Simulation summary

A neutral Hg-on-Cd antisite defect in CdHgSeTe [R3m] (28 atoms/cell) was studied in N12-SX, where its calculated width of the largest electronic gap close to EF equals 0.215 eV and its calculated highest occupied to lowest unoccupied eigenvalue gap equals 0.215 eV. Within DFT (PBEsol), ZnN6 [P1] (remark: doubtful: it relaxed to a cell whose proportions differ from the given one's by over 8%) is found to have a calculated width of the largest electronic gap close to EF of 3.497 eV and a calculated highest occupied to lowest unoccupied eigenvalue gap of 3.497 eV.